{"compound": "LuMoO4Cl", "space_group": "P-1", "system": "-1% biaxial strain in the (001) plane", "method": "HSE", "calculated E_g^dir [eV]": 4.467}